Simulation summary

| crystal | case | functional | Wiberg bond order (WBO) of the silicon–germanium bond to the leaving group | partial charge on the central Si from IAO population analysis [e] | IAO-derived partial atomic charge on the Ge being displaced [e] |
|---|---|---|---|---|---|
| second transition state for Si–Ge bond breaking in SiGe etching by liquid water (cluster model SiH(SiH3)2-GeH3) | 3 further explicit waters, in pure water, direct path with no adduct; at this point: H transfer | ωB97M-V/SMD//B3LYP-D4 | 0.06 | 0.62 | -0.34 |